Calculated properties

At the MACE-MPA-0 (machine-learned potential) level, TaRuO4 in I41md (remark: without LO-TO splitting) shows an ω_max(Γ) of 755 cm⁻¹.
According to MACE-MPA-0 (machine-learned potential), monoclinic Fe5O8 (iron oxide) in C2/m (remark: without LO-TO splitting) has an ω_max(Γ) of 549 cm⁻¹.
According to PET-OMat-S (machine-learned potential), Pb4CdS5 in I4 (remark: without LO-TO splitting) has an ω_max(Γ) of 216 cm⁻¹.
At the GGA-PBEsol level, tetragonal Hf-Au-In compound HfAuIn in I4/mmm (remark: without LO-TO splitting) shows an ω_max(Γ) of 188 cm⁻¹.
At the GGA-PBEsol level, orthorhombic Hf2TaMoSi2 (hafnium tantalum molybdenum silicide) in Pmn2_1 (remark: without LO-TO splitting) shows an ω_max(Γ) of 413 cm⁻¹.
At the SevenNet-0 (machine-learned potential) level, hexagonal Mn-Cu-Ga compound MnCuGa in P6_3/mmc (remark: without LO-TO splitting) shows an ω_max(Γ) of 200 cm⁻¹.
According to PET-OMat-S (machine-learned potential), trigonal Pd-Ga-Al compound Pd2Ga2Al in P-3m1 (remark: without LO-TO splitting) has an ω_max(Γ) of 282 cm⁻¹.
According to rVV10, BiSbSeTe2 in R-3m (remark: without LO-TO splitting) has an ω_max(Γ) of 165 cm⁻¹.